(10-10)-oriented MoPd<sub>3</sub> surface (space group R-3m), t<sub>film</sub> = 7.9 Å by DFT-r2SCAN → electronic density of states near the Fermi level (within about 0.2 eV) 0.990 states/eV per atom
TiMo2AlC2 (space group P63/mmc) by DFT-r2SCAN → formation energy from the elements -0.56 eV per atom